DFT results

crystal	system	method	remark	stable charge with the Fermi level at the VBM of Si [e]	stable charge with the Fermi level at the CBM of Si [e]
interstitial Fe near the interface of SiO2 on Si(001) (model 2)	1.5 Å into the Si from interface 1, bonded to 4 O at charge +2, bonded to 6 Si at charge -2	HISS	one site in one model; shallow levels aren't counted; includes a wider rearrangement of the stack; the defect moves or rebonds away from this site; a charge may be bound only by the small cell; its depth differs with its charge	2	1
oxygen vacancy (V_O) in the vicinity of the HfSiO4/Si(001) interface	0.7 Å into amorphous HfSiO4 from interface 2, the lower Si(001) face against HfSiO4, site bonded to 2 Hf + 1 Si	HISS	one site in one model; shallow levels aren't counted; a lower structure may be missing	2	0.00
near-interface Ti–H complex (Ti on the Si site) in Si4O5N2/Si(001)	in the silicon, 3.1 Å away from interface 1	HSE06	one site in one model; shallow levels aren't counted; the passivant doesn't stay bonded at the defect; includes a wider rearrangement of the stack	1	-1
Si vacancy near the HfO2/Si(001) interface	4.6 Å into the Si from interface 2, the lower (001) face of Si against HfO2, at a site bonded to 4 Si	HISS	one site in one model; shallow levels aren't counted; a nearby site is lower; a lower state of another sort isn't counted; the defect moves or rebonds away from this site	1	-2